First-principles data

| crystal | space group | functional | result |
|---|---|---|---|
| WO(PO4) | Fddd | r2SCAN+U | electron density of states mass 2.5 m_e; effective density of conduction states at 300 K 9.8e+19 per cm³; distance to the next conduction band of its spin 0.15 eV; hole mass 2.6 m_e; hole density of states mass 4.6 m_e; effective density of valence states at 300 K 2.5e+20 per cm³ |
| HgZr2I4 | C2/m | r2SCAN+rVV10 | electron density of states mass 1.9 m_e; effective density of conduction states at 300 K 6.4e+19 per cm³; distance to the next conduction band 0.87 eV; hole mass 0.93 m_e; hole density of states mass 1.4 m_e; effective density of valence states at 300 K 4.2e+19 per cm³ |